Computed values

Calculations on Zr3MoC4 (space group I4/mmm) (same cell size and shape as Ti3MoC4) with r2SCAN yield a density of states within about 0.2 eV of the Fermi level of 0.291 states/eV per atom.
Calculations on MgYRh2Ge2 (space group P-3m1) with HSE06 yield a density of states within about 0.2 eV of the Fermi level of 0.335 states/eV per atom, a shear modulus (Hill average) of 59.14 GPa, a Young's modulus (Hill average) of 151.5 GPa, an elastic constant C11 of 230.4 GPa, an elastic constant C12 of 94.76 GPa and an elastic constant C13 of 61.78 GPa.
Calculations on dimanganese nitride (space group P-31m) (parallel spin configuration) with r2SCAN yield a density of states within about 0.2 eV of the Fermi level of 0.414 states/eV per atom, a spin polarisation near the Fermi level of -11.42 % and a largest spin moment on one atom of 2.387 μB. When Mn2N (orthorhombic, Pbcn) is measured, the ordered moment is 1.6 μB (for Mn, 120 K).
With vdW-DF-cx, we obtain for TiBi (space group P213) a density of states within about 0.2 eV of the Fermi level of 0.618 states/eV per atom.
Calculations on 1T-vanadium(IV) sulfide (-1.5% equibiaxial strain in (10-10)) with SCAN+rVV10 yield a density of states within about 0.2 eV of the Fermi level of 0.701 states/eV per atom and a mean Fermi velocity of 3.284 10⁵ m/s.
With rev-vdW-DF2, we obtain for Hf2TiSSe5 (space group P3m1) (+1.5% biaxial strain in the (0001) plane) a density of states within about 0.2 eV of the Fermi level of 0.132 states/eV per atom, an energy relative to the unstrained cell of 4.084 meV/atom and a mean in-plane stress, positive in tension of 1.916 GPa.
With PBEsol+SOC, we obtain for CeScNi2Bi2 (space group P-4m2) a density of states within about 0.2 eV of the Fermi level of 1.330 states/eV per atom, a largest spin moment on one atom of 0.654 μB and a largest orbital moment on one atom, in size of 0.635 μB.
With MS-PBEl, we obtain for Fe5Sn (space group P-3m1) a density of states within about 0.2 eV of the Fermi level of 0.611 states/eV per atom, a spin polarisation near the Fermi level of -35.74 % and a largest spin moment on one atom of 2.642 μB.
With HSE06, we obtain for La2Rh3Ag (space group R-3m) a density of states within about 0.2 eV of the Fermi level of 0.465 states/eV per atom.
With r2SCAN, we obtain for ordered ScAs0.5Sb0.5 (space group R-3m) (+1.5% equibiaxial strain in (10-10), other strain components zero) a density of states within about 0.2 eV of the Fermi level of 0.152 states/eV per atom, a mean Fermi velocity of 6.378 10⁵ m/s, an energy relative to the unstrained cell of 5.616 meV/atom and a mean in-plane stress, positive in tension of 2.667 GPa.
With rev-vdW-DF2, we obtain for TiMoS2Te2 (space group P3m1) a density of states within about 0.2 eV of the Fermi level of 0.423 states/eV per atom.
Calculations on Zr3W2 (space group I4/mmm) with BLYP yield a density of states within about 0.2 eV of the Fermi level of 1.464 states/eV per atom.
Calculations on cuprous telluride (space group Cmcm) with mBEEF yield a density of states within about 0.2 eV of the Fermi level of 0.409 states/eV per atom.
Calculations on RhAg2Cu2Al5 (space group Cm) with HSE03 yield a density of states within about 0.2 eV of the Fermi level of 0.235 states/eV per atom.
Calculations on BaCuTe2 (space group P4/nmm) with v2-sregTM yield a density of states within about 0.2 eV of the Fermi level of 0.226 states/eV per atom.
With r2SCAN, we obtain for Lu5CSe4 (space group I4) (same cell size and shape as La5CSe4) a density of states within about 0.2 eV of the Fermi level of 0.617 states/eV per atom, an elastic constant C11 of 18.51 GPa, an elastic constant C12 of 0.90 GPa, an elastic constant C13 of 1.72 GPa, an elastic constant C33 of -11.35 GPa and an elastic constant C44 of 20.60 GPa.